orthorhombic Sc4TiN5 (scandium titanium nitride) (Immm, #71) by GGA-PBEsol -> surface energy weighted by Wulff facet area fractions 1.352 J/m², particle flatness (Wulff model) 1.01, particle elongation (Gibbs–Wulff construction) 1, sphericity of the equilibrium crystal shape 0.81, formation energy ΔE_f for a 5 nm crystallite -1.913 eV atom⁻¹
Y3ZnN (Pm-3m) by r²SCAN -> surface energy weighted by Wulff facet area fractions 1.16 J/m², percentage of total facet area from the dominant form in the equilibrium morphology 53 %, particle flatness (Wulff model) 1, particle elongation (Gibbs–Wulff construction) 1, sphericity of the equilibrium crystal shape 0.92, formation energy ΔE_f for a 5 nm crystallite -0.720 eV atom⁻¹